| Compound | Space group | System | Functional | Remark | Result |
|---|---|---|---|---|---|
| perovskite SrTaNO2 | I4/mcm | +3% biaxial strain in the (100) plane | DFT (r2SCAN) | - | volume 13.5 Å³ per atom |
| GeSnS2Se2 | - | sheet | DFT (PBE) | - | E_vac − E_VBM 6.12 eV |
| ordered LuGa0.5Al0.5O3 | R3 | - | DFT (r2SCAN) | - | electron effective mass m* 0.40 mₑ |
| Al3P2As | P3m1 | - | GFN1-xTB (tight binding) | without LO-TO splitting | highest-frequency Γ mode without LO–TO splitting 413 cm⁻¹ |
| ordered Ba0.5Sr0.5HfO3 | P4/mmm | biaxial ε∥ = -2%, (100) plane | PET-OMat-S (machine-learned potential) | - | volume 14.1 Å³ per atom |
| antiperovskite La3AlC | - | [110]–[001] shear strain: +3.6% | DFT (PBE) | - | DOS near EF (about ±0.2 eV) 0.790 states/eV per atom |
| Ge2AsP | - | sheet, +4.5% biaxial strain in its plane | DFT-LDA | doubtful | electron affinity (EA) 4.60 eV |
| L12 FePt3 | - | - | CHGNet 0.3.0 (machine-learned potential) | not the ground state; without LO-TO splitting | highest-frequency Γ mode without LO–TO splitting 148 cm⁻¹ |
| Al4HfTiO10 | Amm2 | - | MACE-MPA-0+D3(BJ) (machine-learned potential) | - | B0 181 GPa |
| CaCuP | P63/mmc | +3% uniaxial strain along [0001] | PET-OMAD-S (machine-learned potential) | without LO-TO splitting | highest-frequency Γ mode without LO–TO splitting 304 cm⁻¹ |
| WReS4 | P-6m2 | pressure: 6 GPa | rev-vdW-DF2 | - | volume 16.2 Å³ per atom |
| ZrTi2MoSi8 | C222 | - | RPBE | doubtful: it includes the strain energy of another functional's geometry | ΔHf -0.48 eV atom⁻¹ |